Task: estimate the HSEsol result for a neutral boron interstitial (B_i) in monoclinic MoZrPdSe6 (space group Cm) (27-atom supercell).
Answer: density of electronic states g(E) within roughly 0.4 eV on either side of the Fermi level 0.213 states/eV per atom

Q: What does BEEF-vdW give for monoclinic Au6Ni2PdAgSr2 (space group C2) (remark: doubtful)?
A: The density of electronic states g(E) within roughly 0.4 eV on either side of the Fermi level is 0.448 states/eV per atom.

Task: estimate the DFT-LDA result for a substitutional gallium impurity at the iron site (Ga_Fe) in orthorhombic FeZr3N (space group Cmcm) (1 in every 6 substituted).
Answer: density of electronic states g(E) within roughly 0.4 eV on either side of the Fermi level 0.774 states/eV per atom

Q: What does HSEsol give for monoclinic Ti5NaSe8 (space group C2/m)?
A: The density of electronic states g(E) within roughly 0.4 eV on either side of the Fermi level is 0.401 states/eV per atom.

Q: What does GGA-PBEsol give for tetragonal Zn2Pd11NiMo2 (space group I4/mmm)?
A: The density of electronic states g(E) within roughly 0.4 eV on either side of the Fermi level is 0.630 states/eV per atom and the enthalpy of mixing ΔH_mix from the P4/mmm end members MoPd6Zn and MoNi6Zn is -2.697 meV/atom.

Task: estimate the r2SCAN meta-GGA result for a substitutional zirconium impurity at the scandium site (Zr_Sc) (site 2 of 2) in hexagonal Sc6YLa (space group P-6m2) (16.7% Zr substitution).
Answer: density of electronic states g(E) within roughly 0.4 eV on either side of the Fermi level 1.522 states/eV per atom

Q: What does r2SCAN meta-GGA give for a neutral vacancy on the sulfur sublattice (v_S) (next to 2 Mo and 1 V) in orthorhombic MoReV2S8 (space group Pmm2) (24-atom supercell)?
A: The density of electronic states g(E) within roughly 0.4 eV on either side of the Fermi level is 0.234 states/eV per atom, the degree of spin polarisation around EF is -14.50 %, the net magnetic moment of the simulation cell (spin only) is 1.39 Bohr magnetons and the largest single-site spin moment (m_max) is 0.773 Bohr magnetons.

Task: estimate the GGA-PBEsol result for a substitutional lanthanum impurity at the hafnium site (La_Hf) in tetragonal HfCo2Si2 (space group I4/mmm) (1 in every 5 substituted).
Answer: density of electronic states g(E) within roughly 0.4 eV on either side of the Fermi level 0.593 states/eV per atom

Task: estimate the GGA-PBEsol result for a substitutional indium impurity at the gold site (In_Au) in tetragonal AgAu2Pd9 (space group P4/mmm) (12.5% In substitution).
Answer: density of electronic states g(E) within roughly 0.4 eV on either side of the Fermi level 1.153 states/eV per atom

Q: What does GGA-PBEsol give for a substitutional boron impurity at the carbon site (B_C) in tetragonal CoFeCaC2 (space group I-4m2) (25% B substitution)?
A: The density of electronic states g(E) within roughly 0.4 eV on either side of the Fermi level is 0.389 states/eV per atom.

Q: What does GGA-PBEsol give for rhombohedral TaZr3Ca4N8 (space group R-3m)?
A: The density of electronic states g(E) within roughly 0.4 eV on either side of the Fermi level is 0.128 states/eV per atom.

Task: estimate the r2SCAN meta-GGA result for a substitutional zinc impurity at the copper site (Zn_Cu) in tetragonal Al2CuNiPt2Ti2 (space group P-4m2) (1 in every 4 substituted).
Answer: density of electronic states g(E) within roughly 0.4 eV on either side of the Fermi level 0.545 states/eV per atom